First-principles data

r2SCAN run on monoclinic W2ScAgO8 (space group C2/c) finished: Ag-projected mean phonon frequency = 97 cm⁻¹, Sc-projected mean phonon frequency = 259 cm⁻¹, W-projected mean phonon frequency = 192 cm⁻¹, O-projected mean phonon frequency = 460 cm⁻¹
r2SCAN+U run on triclinic CrBaP2O7 (space group P-1) finished: Ba-projected mean phonon frequency = 96 cm⁻¹, Cr-projected mean phonon frequency = 228 cm⁻¹, P-projected mean phonon frequency = 637 cm⁻¹, O-projected mean phonon frequency = 511 cm⁻¹
r2SCAN+U+rVV10 run on triclinic FeKH4P4O14 (space group P-1) finished: K-projected mean phonon frequency = 124 cm⁻¹, Fe-projected mean phonon frequency = 258 cm⁻¹, H-projected mean phonon frequency = 1552 cm⁻¹, P-projected mean phonon frequency = 637 cm⁻¹, O-projected mean phonon frequency = 523 cm⁻¹
r2SCAN run on hexagonal BaGe3 (space group P63/mmc) finished: Ba-projected mean phonon frequency = 78 cm⁻¹, Ge-projected mean phonon frequency = 122 cm⁻¹
r2SCAN+rVV10 run on rhombohedral ErHCl (space group R-3m) finished: Er-projected mean phonon frequency = 118 cm⁻¹, H-projected mean phonon frequency = 1126 cm⁻¹, Cl-projected mean phonon frequency = 197 cm⁻¹
r2SCAN+U run on brownmillerite-type Cr2Ca2O5 finished: Ca-projected mean phonon frequency = 210 cm⁻¹, Cr-projected mean phonon frequency = 311 cm⁻¹, O-projected mean phonon frequency = 411 cm⁻¹
r2SCAN run on tetragonal AlCr2 (space group I4/mmm) finished: Cr-projected mean phonon frequency = 235 cm⁻¹, Al-projected mean phonon frequency = 305 cm⁻¹
r2SCAN run on tetragonal Cu2BaO4 (space group I41/a) finished: Ba-projected mean phonon frequency = 106 cm⁻¹, Cu-projected mean phonon frequency = 271 cm⁻¹, O-projected mean phonon frequency = 430 cm⁻¹
r2SCAN run on triclinic BiYCaSrO6 (space group P-1) finished: Sr-projected mean phonon frequency = 141 cm⁻¹, Ca-projected mean phonon frequency = 185 cm⁻¹, Y-projected mean phonon frequency = 198 cm⁻¹, Bi-projected mean phonon frequency = 165 cm⁻¹, O-projected mean phonon frequency = 373 cm⁻¹
r2SCAN+U run on LiMnO2 (space group Pmmn) finished: Li-projected mean phonon frequency = 321 cm⁻¹, Mn-projected mean phonon frequency = 283 cm⁻¹, O-projected mean phonon frequency = 425 cm⁻¹
r2SCAN+rVV10 run on tetragonal In2BeSe4 (space group I-42m) finished: Be-projected mean phonon frequency = 443 cm⁻¹, In-projected mean phonon frequency = 127 cm⁻¹, Se-projected mean phonon frequency = 148 cm⁻¹
r2SCAN run on Ag2CuSbS4 (space group I-42m) finished: Ag-projected mean phonon frequency = 67 cm⁻¹, Cu-projected mean phonon frequency = 111 cm⁻¹, Sb-projected mean phonon frequency = 144 cm⁻¹, S-projected mean phonon frequency = 234 cm⁻¹
r2SCAN+U run on triclinic V2AuO6 (space group P-1) finished: Au-projected mean phonon frequency = 116 cm⁻¹, V-projected mean phonon frequency = 378 cm⁻¹, O-projected mean phonon frequency = 429 cm⁻¹
r2SCAN run on tetragonal tricadmium silicate (space group P4/nmm) finished: Cd-projected mean phonon frequency = 122 cm⁻¹, Si-projected mean phonon frequency = 581 cm⁻¹, O-projected mean phonon frequency = 440 cm⁻¹
r2SCAN+rVV10 run on trigonal Bi2Pb2Te5 (space group P-3m1) finished: average phonon frequency ⟨ω⟩ = 79 cm⁻¹, T_D derived from the average phonon frequency = 152 K, largest gap in the phonon spectrum = 0 cm⁻¹, ZPVE = 14.7 meV/atom, specific heat capacity at constant volume c_V (T = 298 K) = 0.151 J/g·K
r2SCAN+U run on CuNiO2 (space group C2/m) finished: Cu-projected mean phonon frequency = 214 cm⁻¹, Ni-projected mean phonon frequency = 228 cm⁻¹, O-projected mean phonon frequency = 425 cm⁻¹